Computed values

We ran r2SCAN+rVV10 on a Ru atom (in C5H5Ru; bonded to 5 C, and to O and 2 Pt of the surface) of the adsorbed product of the step RuCp2 → Ru(C5H5)* + C5H5* on Pt(111)-(2×2) with 0.25 ML of O in fcc sites (at a coverage of 0.94/nm²) (remark: the program warned about the relaxation's electronic state; the product may have lower forms) and found that its smallest bond length d(Ru–C) is 2.14 angstrom, its maximum bond distance r_max(Ru–C) is 2.31 angstrom, its Ru–O(surf) bond length is 1.80 angstrom, its shortest adsorbate–surface Ru–Pt distance is 2.66 angstrom, its d_max(Ru–Pt_surf) is 2.75 angstrom and its Δz above the uppermost heavy atom of the adsorbate-free surface is 1.1 angstrom.

When a Ru atom (in C7H9Ru; bonded to 5 C, and to 4 Ir of the surface) of the adsorbed product of the step Ru(EtCp)2 → Ru(EtCp)* + EtCp* on bare Ir(111) (coverage 0.98 per nm²) is calculated with r2SCAN+rVV10 (remark: the product may have lower forms), the smallest bond length d(Ru–C) is 2.17 angstrom, the maximum bond distance r_max(Ru–C) is 2.29 angstrom, the shortest adsorbate–surface Ru–Ir distance is 2.43 angstrom, the d_max(Ru–Ir_surf) is 3.17 angstrom and the Δz above the uppermost heavy atom of the adsorbate-free surface is 2.0 angstrom.